Computed values

When SiO2 (quartz α) is measured, the formation enthalpy is -910.9 kJ/mol. At the SevenNet-0 (machine-learned potential) level, monoclinic silicon(IV) oxide (space group #4) shows a ΔHf of -2.84 eV per atom.